CsYbS2 [P63/mmc], P substituting for S, 1 in 16
functional: SOGGA
density of states within about 0.4 eV of the Fermi level: 0.209 states/eV per atom